DFT (PBEsol) predicts that Ti impurity at the Σ9 (221)[11̄0] symmetric tilt grain boundary in body-centered cubic W (Γ = 1/0.90 atoms/nm²) (remark: the same calculation in r2SCAN missed its lab check) has a lowest segregation energy, referenced to a substitutional site in bulk W (negative values favour segregation) of -0.09 eV.